First-principles data

Task: estimate the hybrid DFT (HSE06) result for a two-dimensional (2D) nanosheet of Ge4H (with F for the outermost H).
Answer: calculated Eg^dir 0.659 eV

Task: estimate the PBEsol+D3(BJ) result for cubic Zn3CdTe4 (space group P-43m).
Answer: atomic volume 29.1 A^3/atom

Q: What does DFT (r2SCAN) give for a (110) slab of coloradoite (mercury telluride) (6.9 Å film)?
A: The E_vac − E_CBM is 4.11 eV.
Experiment gives HgTe (F-43m) an electron affinity of 5.5 eV.

Task: estimate the DFT (r2SCAN) result for the (11-20) rhombohedral Mn2SeTe surface (space group R3m) (8.5 Å film) (remark: not the ground state).
Answer: valence band maximum below the vacuum level 4.80 eV

Q: What does PET-OMat-S (machine-learned potential) give for the (100) orthorhombic In5P3As2 surface (space group Imm2) (6.4 Å film)?
A: The specific surface energy is 0.55 J/m^2.

Q: What does HSE06@PBE give for monoclinic GeSi2O6 (space group C2)?
A: The calculated largest energy gap near the Fermi level is 6.474 eV and the calculated E_gap (HOMO-LUMO) is 6.474 eV.

Task: estimate the DFT (PBE) result for orthorhombic Zr3Hf3N8 (space group Imm2).
Answer: cell parameter a 6.439 angstrom, cell parameter along the b axis 6.465 angstrom and lattice constant c 9.125 angstrom

Task: estimate the DFT (PBEsol) result for tetragonal YAl4N5 (space group I4/m).
Answer: density 4.558 g cm⁻³, mean nearest-neighbour (NN) spacing 1.981 angstrom, cell parameter a 6.629 angstrom, lattice constant c 4.424 angstrom and mean bond length at the Al site for 6-fold coordination 2.112 angstrom